Simulation summary

At the SevenNet-l3i5 (machine-learned potential) level, Ti4SiC2Sb in P-6m2 shows an elastic stiffness c44 of 65.48 GPa, a Hill-averaged Poisson ratio of 0.305, a longitudinal wave velocity of the polycrystalline aggregate of 6.510 km s⁻¹, a transverse wave speed cT in a polycrystalline solid of 3.447 km s⁻¹ and an elastic Debye temperature θD of 475.6 K.
According to B1WC, cubic Ba2InO6Ru in No. 225 (+1.5% biaxial strain in the (111) plane, other dimensions held) (remark: not the ground state) has a largest atomic spin magnetic moment of 2.034 μB.